Calculations on Pb₄Ni₂Lu₃ (P6̄) with r²SCAN yield an E_f of -0.31 eV/atom.

Calculations on rock salt YbO with GGA-PBE yield an E_f of -2.82 eV/atom.

Calculations on Cr₂O₇I (P1) with r²SCAN+rVV10 yield an E_f of -1.42 eV/atom.

Calculations on CrNaO₂ (P6₃mc) with GGA-PBE yield an E_f of -1.88 eV/atom. Experimentally, CrNaO2 (R-3m) has a formation enthalpy of -208.9 kcal/mol, or -2.265 eV/atom (298 K).

Calculations on C₅H₄OS₂ (P2₁) with r²SCAN+D4 yield an E_f of -0.03 eV/atom.

With r²SCAN+rVV10, we obtain for BaCsAsP₆ (P2₁/m) an E_f of -0.55 eV/atom.

With GGA-PBE, we obtain for InNiTb (P6̄2m) an E_f of -0.51 eV/atom.

Calculations on CdHfTeO6 (R3) with r²SCAN+D3 yield an E_f of -2.06 eV/atom.

Calculations on LuSF (P4/nmm) with r²SCAN yield an E_f of -3.23 eV/atom.

Calculations on AgLi₅As₂ (R3m) with r²SCAN+rVV10 yield an E_f of -0.65 eV/atom.

Calculations on MnF₂ (P2₁/c) with r²SCAN+U yield an E_f of -2.94 eV/atom. As measured, MnF2 (P42/mnm) has a formation enthalpy of -795 kJ/mol (single crystal, 298 K).

Calculations on Co₄Li₇O₁₁ (P1) with r²SCAN+U yield an E_f of -1.64 eV/atom.